Calculated properties

antifluorite Rb2Te in Fm-3m / r2SCAN+rVV10 and r2SCAN / position of the strongest infrared absorption band 88 cm⁻¹ / IR intensity of the most intense mode 148 km/mol / combined IR intensity of all vibrational modes 148 km/mol / ωLO,max 113 cm⁻¹